Computed values

GeO2 on Ge(001), model's 62 O atoms bonded to two Ge in the amorphous GeO2 in a stack by PBEsol on HSE06 geometries (remark: atoms' shifts narrowly missed their lab check; one small model of the interface) -> mean O 1s chemical shift (initial state) from the average binding energy in the bulk-like region of the amorphous GeO₂ -0.01 eV, initial-state O 1s XPS shift (minimum, referenced to the average peak position inside the amorphous GeO₂ film) -0.34 eV, maximum initial-state O 1s core-level shift relative to the mean line inside the amorphous GeO₂ 0.33 eV
In-Ga-Zn oxide (amorphous, 1:2:1 metal atomic ratio), 10 O atoms (those within 4 Å of the defect) at an O vacancy (charge 0; the missing O was bonded to 3 Ga; nearest metals Ga at 1.5 Å, Ga at 1.7 Å, Ga at 2.6 Å, Ga at 3.4 Å and Zn at 3.4 Å) by r²SCAN (remark: not checked against measurements; a learned potential made the glass) -> mean O 1s binding energy shift in the initial-state approximation, relative to the same atoms without the defect -0.03 eV